DFT results

When triclinic Ag2NOF7 (P1, no. 1) is calculated with BSE on r2SCAN, the oxygen K-edge XANES linear dichroic signal is 14.72 Mb and the Bethe-Salpeter exciton binding energy Eb of the first O 1s absorption peak is 4.8 eV.

We ran r²SCAN on the (111) facet of tetragonal Ga2ZnMg5 (I4/mcm, no. 140) and found that its E_vac − EF is 3.9 eV.

When MoB2S4 (P3) is calculated with HSE, the calculated direct gap Eg^dir is 2.14 eV and the bandgap calculated with spin–orbit coupling (SOC) is 1.99 eV.

We ran rev-vdW-DF2 on r-BS (R-3m, no. 166) and found that its calculated energy band gap is 2.0 eV. In the lab, it shows an optical gap of 3.1 eV (rhombohedral (r-BS), powder, absorption onset at 400 nm, p-type, UV-vis absorption).

We ran PBE0 on Cs2LiTaO4 (Pm-3n) and found that its calculated energy band gap is 4.3 eV.

We ran r²SCAN on rhombohedral Sc4P3 (R-3m, no. 166) and found that its modulus of rigidity is 50 GPa and its tensile modulus is 122 GPa.

We ran r²SCAN on tetragonal CuNb2Ti (P4/nmm, no. 129) and found that its calculated energy band gap is 0.0 eV.

When hexagonal Ti5HfO6 (P-6, no. 174) is calculated with Meep, on r2SCAN+U, the wire grid polariser extinction ratio (ER) at 365 nm is 23.0 dB and the wire-grid pass-axis transmission (365 nm) is 65 %.

When the (10-12) facet of hexagonal GaTi2B2 (P-6m2, no. 187) is calculated with r²SCAN, the specific surface energy is 2.5 J/m^2.

When rhombohedral NiHgO2 (R-3m, no. 166) (temperature: 300) is calculated with r2SCAN+U (remark: without scattering by spins), the largest principal value of the r2SCAN+U BTE lattice thermal conductivity tensor at room temperature is 29.59 W/m·K, the κl,avg (300 K, isotopically pure, BTE, r²SCAN+U) is 21.88 W/m·K, the a-axis lattice thermal conductivity κ_lat at room temperature (r2SCAN+U, phonon BTE) is 17.25 W/m·K, the r2SCAN+U phonon thermal conductivity in the b direction at room temperature from the Boltzmann transport equation is 17.25 W/m·K and the κph ∥ c (300 K, BTE, r2SCAN with Hubbard U) is 29.59 W/m·K.

When trigonal HgGe3Si4As2 (P-3m1, no. 164) is calculated with G0W0 with spin-orbit coupling, the calculated energy band gap is 0.8 eV.

We ran r²SCAN on the (411) surface of CaMg8Ag4 (I4/mmm) and found that its specific surface energy is 0.9 J/m^2.

We ran HSE on monoclinic AuCu2AgDy4Sr4Te6Se6 (Pm, no. 6) (remark: 4f levels left out) and found that its calculated energy band gap is 1.3 eV.

When tetragonal Y13Li3O10N6 (P4/mmm, no. 123) is calculated with r²SCAN, the ρ is 5.44 g/cm3, the E_hull (compound itself excluded from the hull) is 64 meV/atom, the cohesive energy per atom is 6.31 eV per atom and the DOS at EF is 0.15 per eV per atom.

We ran r²SCAN on orthorhombic AcLaO2Te (Pmmn, no. 59) and found that its electronic dielectric permittivity εel (r2SCAN meta-GGA) is 5.91.

We ran r2SCANh on monoclinic CuAg2O4 (P21/c, no. 14) and found that its magnetic moment per atom is 0.1 μ_B/atom.

We ran r²SCAN on orthorhombic SnMg2GeN4 (Pmn21, no. 31) and found that its r2SCAN-BTE phonon thermal conductivity at room temperature, maximised over all directions is 58.93 W/m·K.

We ran r²SCAN on Nb19Ge5 (P2/m) and found that its average volume per atom is 17 Å3/atom.

We ran r2SCAN+U on tetragonal VPtO4 (P-421m, no. 113) and found that its average volume per atom is 10 Å3/atom.

When monoclinic NbSc5N6 (C2/m, no. 12) is calculated with r²SCAN, the E_f is -2.1 eV per atom.

We ran r2SCAN+U on monoclinic MoTl2O4 (C2, no. 5) and found that its magnetic moment per atom is 0.0 μ_B/atom.

We ran r2SCAN+U+rVV10 on V2BrClF4 (P2/m) and found that its largest atomic magnetic moment is 1.51 μB, its μ_0M_s is 0.00 T and its energy advantage of parallel spin alignment over the best alternative arrangement is -19 meV per magnetic atom.

When the (11-26) surface of MgSi(BO3)2 (R-3) is calculated with r²SCAN, the specific surface energy is 1.2 J/m^2.

When rhombohedral ZnSrSbH (R-3m, no. 166) is calculated with r²SCAN, the modulus of rigidity is 16 GPa and the tensile modulus is 42 GPa.

When the (11-20) facet of trigonal Mo3Ga4Mn2BeZnO16 (P3m1, no. 156) is calculated with r²SCAN, the specific surface energy is 1.4 J/m^2.

When monoclinic Pd7Fe5Se8 (Pm, no. 6) is calculated with r²SCAN, the average volume per atom is 17 Å3/atom.

We ran r2SCAN+U+rVV10 on monoclinic V2O4F (C2/m, no. 12) and found that its ρ is 3.40 g/cm3 and its E_hull (compound itself excluded from the hull) is 135 meV/atom.

We ran r²SCAN on cubic TiZr2N4 (Fd-3m, no. 227) and found that its ρ is 5.32 g/cm3 and its cohesive energy per atom is 6.66 eV per atom.

We ran isotropic Eliashberg theory in PBEsol on AlB2-type NbB2 (P6/mmm, no. 191) and found that its isotropic Eliashberg Tc is 8.6 K. Experiment gives it a superconducting temperature of 5.2 K (conflicting reports).

When Ni3Ge4 (C2/m) is calculated with r²SCAN, the modulus of rigidity is 54 GPa and the tensile modulus is 144 GPa.

We ran r2SCAN+D4 on rhombohedral Sb2Te2S (R-3m, no. 166) and found that its ρ is 5.84 g/cm3 and its E_hull (compound itself excluded from the hull) is 3 meV/atom.

When tetragonal NiMg30SrO32 (P4/mmm, no. 123) is calculated with r2SCAN+U, the average volume per atom is 10 Å3/atom.